First-principles data

monoclinic ZnGaInO4 (space group P2/m), Al_Ga-F_i associate, ordered cation sublattice, most stable configuration taken separately for each charge state | HSE06 hybrid DFT (remark: not checked against measurements) | ΔE_form at ε_vol = -1.5% (hydrostatic), q = -1, EF at VBM: 51 meV | ΔE_form at ε_vol = +1.5% (hydrostatic), q = -1, EF at VBM: -60 meV | ΔE_form (-2% biaxial strain, (001) plane, q = -1, EF at VBM): 356 meV | ΔE_form (+2% biaxial strain, (001) plane, q = -1, EF at VBM): -436 meV | formation energy change ΔE_form at the VBM for defect charge -1 (uniaxial stress ∥ [100], -1% strain): 37 meV | formation energy change ΔE_form at the VBM for defect charge -1 (uniaxial stress ∥ [100], +1% strain): -36 meV
diamond cubic Si (space group Fd-3m), Te on Si's site, charge +1, spin 1/2, about Td symmetry, nucleus: Si with 4 Si at 2.36 Å, 5.91 Å from the atom with the most spin, mean of 12 alike | HSE06 hybrid DFT (remark: probably depends on the cell's size; sensitive to the k-mesh) | Voronoi spin population of the atom: 0.003 electrons
amorphous In-Ga oxide (In:Ga = 3:1), O atom (bonded to 4 In; to 3 In without the defect; 2.89 Å from the defect) at interstitial H (charge +1; as a hydroxyl; nearest metals In at 2.6 Å, In at 2.7 Å, In at 2.8 Å, In at 2.9 Å and In at 3.0 Å) | HSE06 on r2SCAN geometries (remark: such values missed their lab check; a learned potential made the glass; includes a lasting rearrangement of the glass) | ¹⁷O C_Q: -3.70 MHz
reaction Ru(chd)(CO)3* → Ru(CO)3* + chd* on Ru(10-11), chd: 1,3-cyclohexadiene | harmonic transition-state theory on r2SCAN+rVV10//rev-vdW-DF2 (remark: the same calculation in rev-vdW-DF2 missed its lab check on barriers; the saddle has no imaginary mode on a rigid slab; the barrier may be too low, as DFT didn't follow the whole path; an earlier saddle may be higher) | log10 k_fwd (s⁻¹) at 200 °C: 9.6 | log10 k_fwd (s⁻¹) at 300 °C: 10.1 | log10 k_fwd (s⁻¹) at 400 °C: 10.5 | log10 of the reaction probability per gas-surface collision at 300 °C: 0.0